First-principles data

crystal  space group  method  result
Au<sub>2</sub>CNTa<sub>4</sub>  P-3m1, No. 164  r2SCAN meta-GGA  mean atoms-in-molecules (AIM) basin volume for Ta 13.0 Å3; mean atoms-in-molecules (AIM) basin volume for Au 22.1 Å3; mean atoms-in-molecules (AIM) basin volume for C 11.2 Å3; mean atoms-in-molecules (AIM) basin volume for N 9.9 Å3
Ru-Ir-Ga compound Ru<sub>4</sub>IrGa<sub>5</sub>  P4/mmm, No. 123  r2SCAN meta-GGA  mean atoms-in-molecules (AIM) basin volume for Ru 16.1 Å3; mean atoms-in-molecules (AIM) basin volume for Ir 18.2 Å3; mean atoms-in-molecules (AIM) basin volume for Ga 10.5 Å3
ZnScMo3O8  Cc  r2SCAN+U  mean atoms-in-molecules (AIM) basin volume for Zn 10.9 Å3; mean atoms-in-molecules (AIM) basin volume for Sc 8.5 Å3; mean atoms-in-molecules (AIM) basin volume for Mo 11.2 Å3; mean atoms-in-molecules (AIM) basin volume for O 13.1 Å3
C<sub>8</sub>H<sub>12</sub>CuN<sub>4</sub>O<sub>6</sub>V<sub>2</sub>  P2<sub>1</sub>/c, No. 14  r2SCAN+rVV10  mean atoms-in-molecules (AIM) basin volume for Cu 11.1 Å3; mean atoms-in-molecules (AIM) basin volume for V 7.8 Å3; mean atoms-in-molecules (AIM) basin volume for C 9.6 Å3; mean atoms-in-molecules (AIM) basin volume for O 17.4 Å3; mean atoms-in-molecules (AIM) basin volume for N 12.1 Å3; mean atoms-in-molecules (AIM) basin volume for H 6.2 Å3
calcium tin arsenide Ca<sub>5</sub>Sn<sub>2</sub>As  I4/mcm, No. 140  r2SCAN meta-GGA  mean atoms-in-molecules (AIM) basin volume for Ca 17.0 Å3; mean atoms-in-molecules (AIM) basin volume for Sn 46.8 Å3; mean atoms-in-molecules (AIM) basin volume for As 52.1 Å3
radium protactinium titanium oxide Ra<sub>2</sub>PaTiO<sub>6</sub>  Fm-3m, No. 225  r2SCAN meta-GGA  mean atoms-in-molecules (AIM) basin volume for Ra 25.3 Å3; mean atoms-in-molecules (AIM) basin volume for Pa 15.2 Å3; mean atoms-in-molecules (AIM) basin volume for Ti 8.3 Å3; mean atoms-in-molecules (AIM) basin volume for O 13.7 Å3
Hf-V-Al compound Hf<sub>3</sub>V<sub>8</sub>Al  R3m, No. 160  r2SCAN meta-GGA  mean atoms-in-molecules (AIM) basin volume for Hf 16.3 Å3; mean atoms-in-molecules (AIM) basin volume for V 15.9 Å3; mean atoms-in-molecules (AIM) basin volume for Al 18.9 Å3
scandium nickel germanide ScNi<sub>2</sub>Ge<sub>2</sub>  P4/nmm, No. 129  r2SCAN meta-GGA  mean atoms-in-molecules (AIM) basin volume for Sc 11.5 Å3; mean atoms-in-molecules (AIM) basin volume for Ni 14.2 Å3; mean atoms-in-molecules (AIM) basin volume for Ge 16.9 Å3
hafnium titanium carbide HfTiC  P3m1, No. 156  r2SCAN meta-GGA  mean atoms-in-molecules (AIM) basin volume for Hf 18.5 Å3; mean atoms-in-molecules (AIM) basin volume for Ti 12.4 Å3; mean atoms-in-molecules (AIM) basin volume for C 13.8 Å3
RbPa(BO3)2  C2/c  r2SCAN meta-GGA  mean atoms-in-molecules (AIM) basin volume for Rb 26.6 Å3; mean atoms-in-molecules (AIM) basin volume for Pa 16.0 Å3; mean atoms-in-molecules (AIM) basin volume for B 1.7 Å3; mean atoms-in-molecules (AIM) basin volume for O 17.6 Å3
hafnium selenide Hf<sub>3</sub>Se  Cmcm, No. 63  r2SCAN meta-GGA  mean atoms-in-molecules (AIM) basin volume for Hf 19.3 Å3; mean atoms-in-molecules (AIM) basin volume for Se 22.1 Å3
AsAuSnTe<sub>3</sub>  P2<sub>1</sub>/m, No. 11  r2SCAN+rVV10  mean atoms-in-molecules (AIM) basin volume for Au 21.8 Å3; mean atoms-in-molecules (AIM) basin volume for Sn 25.1 Å3; mean atoms-in-molecules (AIM) basin volume for As 20.6 Å3; mean atoms-in-molecules (AIM) basin volume for Te 33.2 Å3
AgB<sub>2</sub>Cl<sub>8</sub>Cs  P-3, No. 147  r2SCAN+rVV10  mean atoms-in-molecules (AIM) basin volume for Cs 34.7 Å3; mean atoms-in-molecules (AIM) basin volume for Ag 19.8 Å3; mean atoms-in-molecules (AIM) basin volume for B 2.5 Å3; mean atoms-in-molecules (AIM) basin volume for Cl 28.2 Å3
Ag<sub>2</sub>CdS<sub>2</sub>Se<sub>2</sub>Si  C2, No. 5  r2SCAN meta-GGA  mean atoms-in-molecules (AIM) basin volume for Ag 22.6 Å3; mean atoms-in-molecules (AIM) basin volume for Cd 21.4 Å3; mean atoms-in-molecules (AIM) basin volume for Si 7.4 Å3; mean atoms-in-molecules (AIM) basin volume for Se 31.5 Å3; mean atoms-in-molecules (AIM) basin volume for S 27.0 Å3
Ca-Mg-Zn compound Ca<sub>16</sub>Mg<sub>12</sub>Zn  Cm, No. 8  r2SCAN meta-GGA  mean atoms-in-molecules (AIM) basin volume for Ca 20.5 Å3; mean atoms-in-molecules (AIM) basin volume for Mg 46.6 Å3; mean atoms-in-molecules (AIM) basin volume for Zn 50.6 Å3
C<sub>12</sub>H<sub>8</sub>O<sub>4</sub>  P-1, No. 2  r2SCAN+rVV10  mean atoms-in-molecules (AIM) basin volume for C 9.4 Å3; mean atoms-in-molecules (AIM) basin volume for H 5.4 Å3; mean atoms-in-molecules (AIM) basin volume for O 16.9 Å3
C2H5N11O2  P-1  r2SCAN+rVV10  mean atoms-in-molecules (AIM) basin volume for C 5.1 Å3; mean atoms-in-molecules (AIM) basin volume for H 2.4 Å3; mean atoms-in-molecules (AIM) basin volume for O 15.8 Å3; mean atoms-in-molecules (AIM) basin volume for N 12.6 Å3
calcium rhodium oxide Ca<sub>2</sub>Rh<sub>2</sub>O<sub>7</sub>  Fd-3m, No. 227  r2SCAN meta-GGA  mean atoms-in-molecules (AIM) basin volume for Ca 11.4 Å3; mean atoms-in-molecules (AIM) basin volume for Rh 10.3 Å3; mean atoms-in-molecules (AIM) basin volume for O 12.6 Å3
scandium selenide ScSe<sub>2</sub>  C2/m, No. 12  r2SCAN meta-GGA  mean atoms-in-molecules (AIM) basin volume for Sc 11.2 Å3; mean atoms-in-molecules (AIM) basin volume for Se 29.1 Å3
barium calcium ruthenium germanide BaCaRu<sub>2</sub>Ge<sub>2</sub>  P4mm, No. 99  r2SCAN meta-GGA  mean atoms-in-molecules (AIM) basin volume for Ba 30.9 Å3; mean atoms-in-molecules (AIM) basin volume for Ca 17.0 Å3; mean atoms-in-molecules (AIM) basin volume for Ru 20.1 Å3; mean atoms-in-molecules (AIM) basin volume for Ge 26.8 Å3
NiPd2Pt2  R-3m  r2SCAN meta-GGA  mean atoms-in-molecules (AIM) basin volume for Ni 10.3 Å3; mean atoms-in-molecules (AIM) basin volume for Pd 14.7 Å3; mean atoms-in-molecules (AIM) basin volume for Pt 16.2 Å3
Sc-Mn-Ru compound ScMnRu<sub>2</sub>  P4/mmm, No. 123  r2SCAN meta-GGA  mean atoms-in-molecules (AIM) basin volume for Sc 9.2 Å3; mean atoms-in-molecules (AIM) basin volume for Mn 11.5 Å3; mean atoms-in-molecules (AIM) basin volume for Ru 19.2 Å3
Mg-Au-Al compound Mg<sub>2</sub>Au<sub>6</sub>Al  P4<sub>2</sub>/mnm, No. 136  r2SCAN meta-GGA  mean atoms-in-molecules (AIM) basin volume for Mg 5.4 Å3; mean atoms-in-molecules (AIM) basin volume for Au 22.6 Å3; mean atoms-in-molecules (AIM) basin volume for Al 6.3 Å3
lanthanum rhodium phosphide La<sub>3</sub>Rh<sub>7</sub>P<sub>4</sub>  C2/m, No. 12  r2SCAN meta-GGA  mean atoms-in-molecules (AIM) basin volume for La 18.8 Å3; mean atoms-in-molecules (AIM) basin volume for Rh 17.2 Å3; mean atoms-in-molecules (AIM) basin volume for P 15.7 Å3
Hf-Ti-Rh compound HfTi<sub>2</sub>Rh<sub>3</sub>  P4/mmm, No. 123  r2SCAN meta-GGA  mean atoms-in-molecules (AIM) basin volume for Hf 14.1 Å3; mean atoms-in-molecules (AIM) basin volume for Ti 9.3 Å3; mean atoms-in-molecules (AIM) basin volume for Rh 20.1 Å3
La-Pd-Zn-Ga compound La<sub>2</sub>Pd<sub>3</sub>Zn<sub>4</sub>Ga  P-4m2, No. 115  r2SCAN meta-GGA  mean atoms-in-molecules (AIM) basin volume for La 22.5 Å3; mean atoms-in-molecules (AIM) basin volume for Pd 22.6 Å3; mean atoms-in-molecules (AIM) basin volume for Zn 15.7 Å3; mean atoms-in-molecules (AIM) basin volume for Ga 18.7 Å3
V-W-Ru compound V<sub>5</sub>WRu<sub>6</sub>  P2/m, No. 10  r2SCAN meta-GGA  mean atoms-in-molecules (AIM) basin volume for V 9.4 Å3; mean atoms-in-molecules (AIM) basin volume for W 14.7 Å3; mean atoms-in-molecules (AIM) basin volume for Ru 17.1 Å3
ruthenium phosphide Ru<sub>2</sub>P  Pnma, No. 62  r2SCAN meta-GGA  mean atoms-in-molecules (AIM) basin volume for Ru 13.9 Å3; mean atoms-in-molecules (AIM) basin volume for P 11.7 Å3
palladium platinum phosphide PdPt<sub>2</sub>P  Cmcm, No. 63  r2SCAN meta-GGA  mean atoms-in-molecules (AIM) basin volume for Pd 15.4 Å3; mean atoms-in-molecules (AIM) basin volume for Pt 16.9 Å3; mean atoms-in-molecules (AIM) basin volume for P 11.1 Å3
RbPdAuCl6  Cm  r2SCAN+rVV10  mean atoms-in-molecules (AIM) basin volume for Rb 26.1 Å3; mean atoms-in-molecules (AIM) basin volume for Pd 21.7 Å3; mean atoms-in-molecules (AIM) basin volume for Au 23.1 Å3; mean atoms-in-molecules (AIM) basin volume for Cl 28.7 Å3
AsCa<sub>2</sub>Pd<sub>4</sub>Sb<sub>3</sub>  P-4m2, No. 115  r2SCAN meta-GGA  mean atoms-in-molecules (AIM) basin volume for Ca 15.0 Å3; mean atoms-in-molecules (AIM) basin volume for Pd 22.0 Å3; mean atoms-in-molecules (AIM) basin volume for Sb 25.8 Å3; mean atoms-in-molecules (AIM) basin volume for As 22.3 Å3
La-Cu-Ag compound La<sub>8</sub>CuAg<sub>2</sub>  C2/m, No. 12  r2SCAN meta-GGA  mean atoms-in-molecules (AIM) basin volume for La 30.3 Å3; mean atoms-in-molecules (AIM) basin volume for Cu 29.5 Å3; mean atoms-in-molecules (AIM) basin volume for Ag 33.8 Å3